Simulation summary

With derived from the RPA on formation and cohesion (on r2SCAN's orbitals), we obtain for Sc2Ca2O5 (space group Cmcm) a ΔEf per O atom (RPA) of -6.41 eV.
With derived from the RPA on formation and cohesion (on r2SCAN's orbitals), we obtain for HfScY2La3BaO12 (space group P1) a ΔEf per O atom (RPA) of -6.20 eV.
With derived from the RPA on formation and cohesion (on r2SCAN's orbitals), we obtain for LaSr2SbO6 (space group P2_1/c) a ΔEf per O atom (RPA) of -4.75 eV.
Calculations on Ruddlesden-Popper HfSr2O4 (space group I4/mmm) with derived from the RPA on formation and cohesion (on r2SCAN's orbitals) yield a ΔEf per O atom (RPA) of -6.05 eV.
With derived from the RPA on formation and cohesion (on r2SCAN's orbitals), we obtain for VCaNaO4 (space group Cmcm) a ΔEf per O atom (RPA) of -4.82 eV.
With derived from the RPA on formation and cohesion (on r2SCAN's orbitals), we obtain for Mo2B2O9 (space group P2_1/c) a ΔEf per O atom (RPA) of -3.04 eV.
With derived from the RPA on formation and cohesion (on r2SCAN's orbitals), we obtain for La2Mo2O9 (space group P1) a ΔEf per O atom (RPA) of -3.94 eV.
With derived from the RPA on formation and cohesion (on r2SCAN's orbitals), we obtain for hexagonal La2O3 a ΔEf per O atom (RPA) of -6.00 eV.